Calculated properties

## a single Bi adatom at a B step (with a triangular microfacet) of Ag(111)
transition-state theory on PBEsol with r2SCAN+rVV10's prefactor results
remark: the same calculation in r2SCAN+rVV10 missed its lab check on barriers; the prefactor is assumed, and may be tenfold off; only a scale, as the barrier is under 3 kT
k_ex,down per path (T = 25 °C): 5.3e+11 s⁻¹
k_ex,down per path (T = 100 °C): 6.3e+11 s⁻¹
k_ex,down per path (T = 250 °C): 7.6e+11 s⁻¹
k_ex,down per path (T = 400 °C): 8.4e+11 s⁻¹

## MoC (#187), palladium substitutional on molybdenum
RPBE on r2SCAN geometries results
remark: not checked against measurements
Pd impurity formation energy, referenced to bulk Pd and bulk Mo: 3.13 eV